Within DFT (LDA), monoclinic Sc$_{3}$InY$_{2}$O$_{6}$ [C2/m, no. 12] is found to have a formation enthalpy of -2.77 eV per atom.
tetragonal SnPd$_{2}$Au [I$\bar{4}$m2, no. 119] was studied in DFT-PBEsol, where its lowest optical phonon frequency at Γ (imaginary shown as negative) equals 75.85 1/cm.
tetragonal AlCoGe [P4/nmm, no. 129] (+1% (110) biaxial strain) was studied in DFT-r2SCAN (remark: without LO-TO splitting), where its top zone-centre optical mode equals 355 1/cm.
AuSnSb2 [Cmmm] (at 2 GPa) was studied in rev-vdW-DF2 (remark: without LO-TO splitting), where its top zone-centre optical mode equals 139 1/cm.
rhombohedral GaCdSbSe [R3m, no. 160] (-1% (0001) biaxial strain) was studied in DFT (LDA), where its calculated energy gap equals 0.00 eV.
Within DFT-r2SCAN, tetragonal Sr$_{2}$H$_{2}$BrI [P4mm, no. 99] is found to have an a-axis lattice constant of 4.257 angstrom, a unit cell dimension c of 8.054 angstrom, a volumetric mass density of 4.369 g/cm3 and an average nearest-neighbor distance of 2.767 angstrom.
Lu2C3N6 [R-3c] (+1.6% uniaxial strain along [1-100]) was studied in DFT-PBEsol, where its E$_{strain}$ equals 0.551 meV per atom and its uniaxial stress σ (positive in tension) equals 0.743 GPa.
Ra2Mg4Se3S3 [C2] was studied in DFT-PBEsol, where its static dielectric constant ε$_{0}$ equals 15.1.